Simulation summary

According to rVV10, NbMoSe₃Te [P3m1] (-3% biaxial (0001) strain at constant perpendicular cell length) has a lowest ω_opt(Γ) (< 0 if imaginary) of 25.56 cm⁻¹.